Within DFT-HSE06, a Ge atom (bonded to 2 Si at 2.36 to 2.38 Å and 2 Ge at 2.42 to 2.43 Å; 3.3 Å from the defect's centre; 7.6 Å into the Si0.5Ge0.5 from the other interface) at interstitial H (charge +1; 8.3 Å into the Si0.5Ge0.5 from the interface) in a stack of SiO2 on strained Si0.5Ge0.5(001) lattice-matched in plane to Si (remark: one small model of the interface; the alloy is an ordered stand-in) is found to have an intrinsic-atomic-orbital (IAO) charge of Ge (ground state) of -0.06 e.